Computed values

compound & system & method & remark & result \\
\hline
TiN(100) (clean surface) & surface Ti atom (bonded to 5 N, and to F of the adsorbate; 0.1 Å below the adsorbate-free surface's top heavy atom; one of 2 alike) beside reacted octafluorocyclobutane (split into C4F6 (on Ti) and 2 × F (on Ti)), 0.86 nm⁻² coverage & PBEsol ΔSCF on r2SCAN+rVV10 geometries & its lab check passed, but had no case like this; other products may be lower & titanium 2p3/2 core-electron binding energy shift (ΔCEBE) from the same level in the substrate 0.10 eV \\
bare (001) surface of C54-TiSi$_2$ & surface Ti atom (bonded to H and 8 Si; level with the adsorbate-free surface's top heavy atom) beside reacted HBr (split into Br (on Ti) and H (on Si and Ti)), 0.64 nm⁻² coverage & r2SCAN ΔSCF on r2SCAN+rVV10 geometries & its lab check passed, but had no case like this; the thin slab distorts; the surface is metastable, as it has a lower form; other products may be lower & titanium 2p3/2 core-electron binding energy shift (ΔCEBE) from the same level in the substrate 0.51 eV; initial-state part of BE(Ti 2p3/2) − BE(substrate Ti 2p3/2) 0.81 eV; final-state term of ΔE$_B$(Ti 2p3/2) relative to the substrate peak -0.30 eV \\
OH-terminated anatase TiO$_2$(001) (4.7 terminal OH nm⁻²) & Ti atom (in C9H21O6Ti; bonded to 3 O, and to 2 O of the surface) of the adsorbed product of the step O-Ti(OiPr)3* + O3 → O-Ti(OiPr)2(OCMe2-OOOH)* (earlier: Ti(OiPr)4 binds at O-H and loses OiPr as iPrOH), 0.78 nm⁻² coverage & PBEsol ΔSCF on r2SCAN+rVV10 geometries & not checked against measurements; the real surface's full reconstruction is left out; the product may have lower forms; less sure for a transition metal in a compound & core-level Ti 2p3/2 binding-energy shift (relative to Ti bonded to 4 O in gaseous Ti(OiPr)4) 0.29 eV \\
β-Si3N4(0001) with 6.0 NH2 and 6.0 NH per nm² & Ti atom (in C4H14N3Ti; bonded to 3 N, and to N of the surface) of the adsorbed product of the step N-Ti(NMe2)3* + NH3 → N-Ti(NH2)(NMe2)2* + HNMe2 (earlier: Ti(NMe2)4 binds at N-H and loses NMe2 as HNMe2), coverage 0.67 per nm² & HSE06 ΔSCF on r2SCAN+rVV10 geometries & not checked against measurements; the product may have lower forms; less sure, as electrons probably drifted into a level that the hole pulls down; less sure for a transition metal in a compound & core-level Ti 2p3/2 binding-energy shift (relative to Ti bonded to 4 N in gaseous Ti(NMe2)4) -0.55 eV \\
amorphous InGaZnO$_4$ surface with OH at an areal density of 6.9 nm⁻² & Ti atom (in C6H18N3Ti; bonded to 3 N, and to 2 O of the surface) of the adsorbed product of the step O-H* + Ti(NMe2)4 → O-Ti(NMe2)3* + HNMe2, 0.86 nm⁻² coverage & PBEsol ΔSCF on r2SCAN+rVV10 geometries & not checked against measurements; one small patch, and a learned potential made the glass; the surface is metastable, as it has a lower form; the product may have lower forms; less sure for a transition metal in a compound & core-level Ti 2p3/2 binding-energy shift (relative to Ti bonded to 4 N in gaseous Ti(NMe2)4) 0.40 eV \\
bare Ru(0001) & Ti atom (in Cl3Ti; bonded to 3 Cl, and to Ru of the surface) of the adsorbed product of the step TiCl4 → TiCl3* + Cl*, coverage 0.99 per nm² & r2SCAN ΔSCF on r2SCAN+rVV10 geometries & not checked against measurements; the product may have lower forms; less sure for a transition metal in a compound & work-function-corrected Ti 2p3/2 binding energy shift vs. Ti with 4 bonded Cl neighbours in TiCl$_4$ vapour (Φ of the adsorbate-free surface added) -5.30 eV; initial-state component of the Ti 2p3/2 XPS chemical shift with respect to Ti coordinated by 4 Cl in gaseous TiCl$_4$, after addition of the adsorbate-free substrate's work function -1.78 eV; relaxation contribution to the Ti 2p3/2 chemical shift relative to Ti bonded to 4 Cl in the free TiCl$_4$ molecule, after addition of the adsorbate-free substrate's work function -3.52 eV \\
hydroxylated α-Al$_2$O$_3$(0001) surface with 15.3 bridging OH groups per nm² & Ti atom (bonded to 4 I, and to 3 O of the surface) of intact adsorbed TiI4, 0.73 nm⁻² coverage & PBEsol ΔSCF on r2SCAN+rVV10 geometries & not checked against measurements; less sure, as electrons probably drifted into a level that the hole pulls down; less sure for a transition metal in a compound & core-level Ti 2p3/2 binding-energy shift (relative to Ti bonded to 4 I in gaseous titanium tetraiodide) -1.84 eV \\
NiAl(110) (clean surface) & Ti atom (bonded to 4 Cl, and to Ni of the surface) of intact adsorbed TiCl4, 1.08 nm⁻² coverage & r2SCAN ΔSCF on r2SCAN+rVV10 geometries & not checked against measurements; less sure for a transition metal in a compound & work-function-corrected Ti 2p3/2 binding energy shift vs. Ti with 4 bonded Cl neighbours in TiCl$_4$ vapour (Φ of the adsorbate-free surface added) -5.01 eV; initial-state component of the Ti 2p3/2 XPS chemical shift with respect to Ti coordinated by 4 Cl in gaseous TiCl$_4$, after addition of the adsorbate-free substrate's work function -1.16 eV; relaxation contribution to the Ti 2p3/2 chemical shift relative to Ti bonded to 4 Cl in the free TiCl$_4$ molecule, after addition of the adsorbate-free substrate's work function -3.85 eV \\
α-cristobalite SiO2(101) with 4.9 single silanols per nm² & Ti atom (in C12H33N4Ti; bonded to 4 N, and to O of the surface) of reacted Ti(NEtMe)4 (turned into C12H33N4Ti (with H from the slab, on O)), coverage 0.61 per nm² & HSE06 ΔSCF on r2SCAN+rVV10 geometries & not checked against measurements; other products may be lower; less sure for a transition metal in a compound & core-level Ti 2p3/2 binding-energy shift (relative to Ti bonded to 4 N in gaseous Ti(NEtMe)4) 1.03 eV \\